Calculated properties

With r2SCAN, we obtain for NbMo₂N₃ (space group No. 182) (remark: doubtful) an enthalpy of mixing ΔH_mix from the P63/mmc end members MoN and NbN of -11.53 meV per atom.